Computed values

At the DFT (PBEsol) level, VHfCS [P-6m2] shows a compression modulus of 199 GPa. According to PET-MAD-S 1.6+D3(BJ) (machine-learned potential), BiSe2S3F [P1] has a compression modulus of 16 GPa. According to EAM (force field), Al2AuNi [P3m1] (remark: doubtful: it relaxed to a cell whose proportions differ from the given one's by over 8%) has a compression modulus of 104 GPa. According to DFT (PBEsol), ZnLi2Cl2Br2 [Cmmm] has a compression modulus of 27 GPa.